Computed values

r2SCAN+U+rVV10 gives rhombohedral Ag2Cl6Mn in R-3 an energy separation between the spin-up and spin-down valence band maxima of 0.01 eV and an opposite-spin conduction band edge above the CBM of 1.94 eV.
r2SCAN+U predicts that triclinic nickel titanate in P1 has an energy separation between the spin-up and spin-down valence band maxima of 0.07 eV and an opposite-spin conduction band edge above the CBM of 0.05 eV.